DFT results

When Ca2Ag5Zn5 in Pmmm, #47 is calculated with r2SCAN, the calculated Eg is 0.0 eV.

We ran r2SCAN+rVV10 on Cu2InAlSe3S in P1 and found that its calculated Eg is 0.8 eV.

We ran HSE06 on BaSn3O7 in P-62c, #190 and found that its calculated Eg is 2.8 eV.

When Ag8BiRh7S16 in Cm, #8 is calculated with r2SCANh, the calculated Eg is 0.6 eV.